When SnPtO4 in P2/m is calculated with HSE03, the calculated energy band gap is 1.27 eV.

When Mg₃Mn₂HgS₆ in P3m1, no. 156 is calculated with B3PW91 (remark: not the ground state), the calculated energy band gap is 2.38 eV.

We ran WC on YGe₃ in Pm-3m, no. 221 and found that its calculated energy band gap is 0.00 eV.

When Cs₂SCl₄IBr in I4mm, no. 107 is calculated with DD-r2SCANH, the calculated energy band gap is 3.28 eV.

When AgRhCo₄Al₆ in I4/mmm, no. 139 is calculated with HSE06, the calculated energy band gap is 0.00 eV.

We ran HSE06 on Sc₄MoWN₈ in F222, no. 22 and found that its calculated energy band gap is 1.64 eV.

When MgCd₂Zn₅S₈ in P3m1, no. 156 is calculated with LDA, the calculated energy band gap is 1.41 eV.

When Al₂B₃P₄N in R3m, no. 160 is calculated with HSE06, the calculated energy band gap is 0.00 eV.

We ran HSE06 on Pd₃Si₂ in R-3m, no. 166 and found that its calculated energy band gap is 0.00 eV.

When ScNbS₄ in C2/m, no. 12 is calculated with LC-ωPBE, the calculated energy band gap is 5.92 eV.

When Zr2CSb in P63/mmc is calculated with OFR2, the calculated energy band gap is 0.00 eV.

When RbAg2AuS2 in C2/m (+1.6% biaxial strain in the (010) plane, other dimensions held) is calculated with GGA-PBEsol, the calculated energy band gap is 1.56 eV.

When CsPbBr3 in Cmcm (+1.2% biaxial strain in the (010) plane) is calculated with HSE06, the calculated energy band gap is 3.49 eV.

When MgGaScSe₂Te₂ in C2, no. 5 (on the lattice of MgGaAlSe2Te2) is calculated with GGA-PBEsol, the calculated energy band gap is 1.05 eV.

We ran HSE06 on Lu2Te3 in P21/m and found that its calculated energy band gap is 1.45 eV.

When AgBS2 in C2/c (-1% biaxial strain in the (001) plane) is calculated with HSE06+D3, the calculated energy band gap is 2.67 eV.

We ran GGA-PBEsol on NaLiH₄O₂BrI in Pm, no. 6 and found that its calculated energy band gap is 3.81 eV.

When InO in Immm, no. 71 is calculated with HSE06, the calculated energy band gap is 1.62 eV.

When SbNSe in P2₁/c, no. 14 is calculated with sX-LDA (remark: doubtful: the cell isn't fully relaxed), the calculated energy band gap is 1.39 eV.

When AlBP₂ in P-4m2, no. 115 is calculated with HSE06, the calculated energy band gap is 1.40 eV.

When Cd₃ZnSe₃Te in Cm, no. 8 (+0.75% uniaxial strain along [100]) is calculated with LDA, the calculated energy band gap is 0.16 eV.

When Au₂GeTe₃ in Cmc2₁, no. 36 (on the lattice of Au2SiTe3) is calculated with LDA, the calculated energy band gap is 0.28 eV.

When BaCaO₂ in P4/mmm, no. 123 is calculated with HSE06, the calculated energy band gap is 3.49 eV.

We ran vdW-DF on NiO2F2 in P-1 (+2.4% uniaxial strain along [010]) and found that its calculated energy band gap is 0.66 eV.

When Be2SnSiP4 in I-4 is calculated with SCAN0, the calculated energy band gap is 2.41 eV.

When 2H-WS₂ (+2% biaxial strain in the (0001) plane, other dimensions held) is calculated with r2SCAN+rVV10, the calculated energy band gap is 0.86 eV. In experiments on unstrained WS2 (2H, P63/mmc), the band gap is 1.35 eV (bulk).

When LaFeGe3 in I4mm is calculated with r2SCAN+SOC, the calculated energy band gap is 0.00 eV.

When ScZrMn₄ in F-43m, no. 216 is calculated with HSE06, the calculated energy band gap is 0.00 eV.

When BaCuZnAl in R3m, no. 160 is calculated with HSE03, the calculated energy band gap is 0.00 eV.

When Pb4O2SBr2 in C2/m is calculated with HISS, the calculated energy band gap is 2.71 eV.

When LaYSc₂Au₄In₄ in C2/m, no. 12 is calculated with HSE06, the calculated energy band gap is 0.00 eV.

When LaPd4Zn in F-43m is calculated with GGA-PBEsol, the calculated energy band gap is 0.00 eV.